Within DFT (r2SCAN), rhombohedral Pa2Os3Si (R-3m) is found to have an imaginary part of the interband dielectric function at 0.5 eV of 81, an imaginary part of the interband dielectric function at 0.75 eV of 74, an imaginary part of the interband dielectric function at 1 eV of 54, an imaginary part of the interband dielectric function at 1.25 eV of 54, an imaginary part of the interband dielectric function at 1.5 eV of 42 and an imaginary part of the interband dielectric function at 2 eV of 35.